crystal, space group, functional, bulk modulus [GPa]
Ti4CuAl3, P3m1, SevenNet-l3i5 (machine-learned potential), 101
tetragonal ordered In₀.₂Ga₀.₄Al₀.₄P, I-4m2, PBEsol, 82
monoclinic Pt₂S₃Se₃Ta, Cm, rVV10, 42
cubic AlTi₆Zn, Pm-3, HSEsol, 125